Formula & Case & Method & Remark & Total energy with respect to the polar structure [meV per 8-atom cell] \\
\hline
monolayer NbOCl2 (NbOI2 type) & at +4% biaxial strain, in a form with the cell's two metals shifted opposite ways, on the polar form's lattice & r²SCAN+rVV10 & not checked against measurements & 18.49 \\
monolayer NbOBr2 (NbOI2 type) & in a form with no polar shift, on its own relaxed lattice & r²SCAN+rVV10 & not checked against measurements & 14.15 \\